AM05 gives Al₃Rh₃NiPd₂Zn₃ (space group Imm2) (remark: doubtful: it includes the strain energy of another functional's geometry) a formation energy referenced to the F-43m phases of AlRhPdZn and AlRhNiZn of 1.731 meV atom⁻¹.